[optPBE-vdW] hexagonal AgAu3Cu3In (P-6m2): cell volume per atom = 17 Å3/atom
[r2SCAN meta-GGA] rhombohedral Ge5Pb3 (R3m): formation energy from the elements = 0.2 eV per atom